- shorted FeCAP made of (001)-oriented Pca21 Hf0.5Zr0.5O2 and (0001)-oriented, zirconium-terminated ZrB2 electrodes, 8 cation planes thick, ordered alloy, AlB2-type ZrB2 strained to fit the film, abrupt single-domain model, polarization counted from cubic fluorite, polarized from bottom to top, with one O moved from the film's outermost layer into the electrode at the bottom interface, one per 79 Å², neutral cell, planes counted from the interface that the polarization points away from: r²SCAN+rVV10 (remark: not checked against measurements; the film became distorted at an interface) avg. cation Bader charge, cation plane no. 7 2.54 e, avg. cation Bader charge, cation plane no. 8 2.00 e
- a shorted capacitor of wurtzite ZnO (0001) between IrAl(110) electrodes, 8 cation planes thick, CsCl-type IrAl strained to fit the film, abrupt single-domain model, planes counted from the interface that the polarization points away from: r²SCAN+rVV10 (remark: not checked against measurements; the electrode is strained by up to 6.5%; an electrode reconstructed) avg. cation Bader charge, cation plane no. 7 1.27 e, avg. cation Bader charge, cation plane no. 8 1.00 e